Calculated properties

Within r²SCAN, Au<sub>7</sub>Ni<sub>2</sub> (P-31m, No. 162) is found to have a formation energy per atom of 0.1 eV/atom.